First-principles data

Q: What does r2SCAN meta-GGA give for BaAl₂Si₂ (I4/mmm, #139)?
A: The wavelength of the reflectance dip is 580 nm and the dip reflectivity R_dip is 54 %.

Q: What does r2SCAN meta-GGA give for NiAuGe₂ (P3̄m1, #164)?
A: The wavelength of the reflectance dip is 410 nm and the dip reflectivity R_dip is 50 %.

Task: estimate the r2SCAN meta-GGA result for MnIrCuGa (F4̄3m, #216).
Answer: wavelength of the reflectance dip 410 nm and dip reflectivity R_dip 44 %

Task: estimate the r2SCAN meta-GGA result for BaIn (Pmma).
Answer: wavelength of the reflectance dip 720 nm and dip reflectivity R_dip 48 %